Calculated properties

compound	space group	system	functional	volume [Å³/atom]
CoPdCu4Zn6	I4/mmm	-	HISS	12.9
ordered ZrS₁.₂Te₀.₈	P3m1, trigonal	-	rev-vdW-DF2	25.5
SnNiMn	P6₃/mmc, hexagonal	-	LDA	13.7
Ti4CuNi	P4/mmm	at 2 GPa	HSE06	14.7